SrNiGe2(001) surface (space group Cmcm), slab thickness = 8.3 Å by GGA-PBEsol → D(E) averaged from about 0.2 eV below to about 0.2 eV above EF 0.648 states/eV per atom
Ta5W4Zn, (101)-oriented film, approximately 13 Å thick, {510} in cubic notation, with hafnium replacing the outermost tantalum by HSE → D(E) averaged from about 0.2 eV below to about 0.2 eV above EF 0.558 states/eV per atom
Bi3Te4 (space group R-3m), atomically thin sheet, 2 layers thick by LDA (remark: doubtful) → D(E) averaged from about 0.2 eV below to about 0.2 eV above EF 0.407 states/eV per atom
V7Sn(100) surface (space group I4/mmm), slab thickness = 10.6 Å by HSE → D(E) averaged from about 0.2 eV below to about 0.2 eV above EF 0.781 states/eV per atom
TiSbTe(100) surface (space group Immm), slab thickness = 11.1 Å by HSE → D(E) averaged from about 0.2 eV below to about 0.2 eV above EF 0.368 states/eV per atom
VIr3(0001) surface (space group P63/mmc), slab thickness = 8.6 Å by BLYP → D(E) averaged from about 0.2 eV below to about 0.2 eV above EF 0.844 states/eV per atom
MgZrPd2, (110)-oriented film, ≈9 Å thick, Mg → Zn substitution at the outermost Mg sites by LDA (remark: doubtful) → D(E) averaged from about 0.2 eV below to about 0.2 eV above EF 0.661 states/eV per atom
HfGe (space group Cmcm) by GGA-PBEsol → D(E) averaged from about 0.2 eV below to about 0.2 eV above EF 0.313 states/eV per atom, average Fermi velocity 4.681 10⁵ m/s
IrBiSe(010) surface (space group P21/c), slab thickness = 9.5 Å by LDA → D(E) averaged from about 0.2 eV below to about 0.2 eV above EF 0.666 states/eV per atom
W2RuIr4Cu(11-20) surface (space group P3m1), slab thickness = 6.8 Å by BLYP → D(E) averaged from about 0.2 eV below to about 0.2 eV above EF 1.065 states/eV per atom
V2Al3(110) surface (space group P4/m), slab thickness = 8.5 Å by optB86b-vdW → D(E) averaged from about 0.2 eV below to about 0.2 eV above EF 0.798 states/eV per atom
MgZr2Au3(101) surface (space group P4/mmm), slab thickness = 11.9 Å by vdW-DF3-opt2 → D(E) averaged from about 0.2 eV below to about 0.2 eV above EF 0.842 states/eV per atom
Nb3WMo8(001) surface (space group Immm), slab thickness = 14.2 Å by r²SCAN+SOC → D(E) averaged from about 0.2 eV below to about 0.2 eV above EF 0.667 states/eV per atom
Sc3Zr, (0001)-oriented film, thickness ≈ 8 Å by HSE12s → D(E) averaged from about 0.2 eV below to about 0.2 eV above EF 1.404 states/eV per atom
K2N2Cl, (010)-oriented film, roughly 8 angstroms thick, using the ordered phase's crystallographic axes by GGA-PBEsol → D(E) averaged from about 0.2 eV below to about 0.2 eV above EF 0.629 states/eV per atom
LaNi9In2 (space group P4/mbm), (100) surface, 4.1 Å film by AM05 → D(E) averaged from about 0.2 eV below to about 0.2 eV above EF 1.356 states/eV per atom, spin polarisation of the electronic states near the Fermi level -36.80 %, largest local spin magnetic moment μ_spin 0.325 Bohr magnetons